Compound, Symmetry, Case, Method, Theoretical minimum vertical band gap [eV]
AuBaBSe3, C2/m, under an applied pressure of 6 GPa, DFT-LDA, 0.399